r²SCAN on HSE06 geometries gives the Sr_Hf-F_O complex in monoclinic HfO2 (charge 0, spin 1/2, on the O site with 3 Hf at a mean 2.08 Å, about C1 symmetry, nucleus: Hf with 7 O at 2.04 to 2.23 Å, 3.08 Å from the atom with the most spin) (remark: this charge is never the stable one; the isotropic part lacks core polarization) an isotropic ¹⁷⁷Hf hyperfine coupling a of -7.37 MHz and an axial ¹⁷⁷Hf hyperfine coupling b (A∥ = a + 2b) of -0.35 MHz.

r²SCAN gives Zn2SnO4 (P4122) with Ta on 25% of the Sn sites (3.1×10²¹ cm⁻³) (periodic array of neutral dopants, at the undoped r2SCAN lattice, no spin-orbit coupling) (remark: not checked against measurements) a shift on doping of the lowest level into which the valence band edge splits of -0.338 eV, a spectral weight of the lowest level into which the valence band edge splits of 20 %, a shift on doping of the second-lowest level into which the valence band edge splits of -0.125 eV, a spectral weight of the second-lowest level into which the valence band edge splits of 53 %, a shift on doping of the third-lowest level into which the valence band edge splits of 0.069 eV and a spectral weight of the third-lowest level into which the valence band edge splits of 22 %.

r²SCAN + transition-state theory with a kT/h prefactor gives a threefold-coordinated Ge with a dangling bond, bonded to two Ge and one Si, near the interface of SiO2 on strain-relaxed Si0.25Ge0.75(001) (0.5 Å into the Si0.25Ge0.75 from interface 2, total charge 0, reaction: Ge• + NH3 → Ge-NH2 + H) (remark: one path at one site in one model; the bonds that change differ from those named; the released atom ends up bonded, not free; the reactants have a lower arrangement; not checked against measurements) a log10 of the zero-point-corrected forward rate per second (at 125 °C) of 3.3 and a log10 of the zero-point-corrected forward rate per second (at 400 °C) of 7.4.

rev-vdW-DF2 predicts that an ordered monolayer of the phosphonic acid C12H27O3P (R-PO(OH)2 → RPO3H* + ½ H2, R = dodecyl) on unmodified palladium (111) (1-molecule cell, 5.09 molecules/nm²) (remark: this kind of calculation missed its lab check; r2SCAN+rVV10's magnetism here may be an artefact; such changes were mostly too negative) has a change in work function on coating of -1.69 eV.

r²SCAN+rVV10//rev-vdW-DF2 predicts that CH3OH(ads) → CH2OH(ads) + H(ads) on Ru(10-15) at a C2H5 precoverage of 5.9 nm⁻² (A = 1.35 nm²) (remark: the same calculation in rev-vdW-DF2 missed its lab check on clean surfaces' barriers; the layer has a lower arrangement that the search missed; the barrier may be too high, as the path starts above the reactants' lowest state; the layer rearranges into a higher form than its reference, and a lower one may exist; the search may have missed a lower arrangement of the layer) has an activation barrier from the adsorbed reactant of 1.10 eV, an energy of the transition state relative to the gas-phase reactant of 0.38 eV and an energy of the transition state less that on the clean surface, both relative to the gas of 1.19 eV.

PBEsol gives the band of the torsion of CH3 bonded to C (mixed with the Hf-N stretch of N bonded to two C and Hf; one mode per cell) at the reacting site before the step (O)2Hf(NEtMe)2* + H2O → (O)2Hf(NEtMe)(OH)* + HNEtMe (earlier: Hf(NEtMe)4 binds at O-H and loses NEtMe as HNEtMe, then the grafted group loses NEtMe as HNEtMe to another O-H) on amorphous SiO2 with 4.1 OH/nm² (simulation cell of 1.5 nm²) (remark: such values missed their lab check in r2SCAN+rVV10; one small patch, and a learned potential made the glass; less sure, as it couples to atoms that were held) a harmonic wavenumber of 291 cm-1.

LDA on PBEsol geometries predicts that randomly placed Ge atoms on Al sites in NiAl (Pm-3m, no. 221) (24% of Al sites, equivalent to 11.8 per 100 total lattice sites) has a density of states at the Fermi level of 0.35 states/(eV atom).

r²SCAN gives an In atom (with a share of the trapped electrons; neighbours O at 2.16, 2.18, 2.19 and 2.27 Å; nearest metal In at 2.83 Å; 2.3 Å from the defect) at an O vacancy holding one H (charge -1; as H on metal; the missing O was bonded to 3 In and 1 Zn; nearest metals In at 1.9 Å, Zn at 2.2 Å, In at 2.3 Å, In at 2.5 Å and Ga at 3.2 Å) in amorphous multicomponent oxide with In, Ga and Zn cations in a mole ratio of 4:1:1 (remark: not checked against measurements; a learned potential made the glass; it may ionize in a larger cell; metals trap two of the electrons, and in HSE06 such forms are almost never as stable as charge +1; without the cell's charged background, about 0.2 eV higher per unit of positive charge; with the core hole its sign may differ) an initial-state In 1s binding-energy shift (relative to its element's mean in the defect-free film) of 0.02 eV and an initial-state In 1s binding-energy shift (relative to the same atom without the defect) of -0.23 eV.